- Mo3Al (Pm-3n), vacancy-mediated migration of W, on Mo's site, paired with a vacancy of Mo: r2SCAN magnetic moment of W (at the transition state) 0 μB, relaxation volume (at the transition state) -1.9 Å³, shortest W-Mo distance (at the transition state) 2.44 Å, shortest W-Al distance (at the transition state) 2.71 Å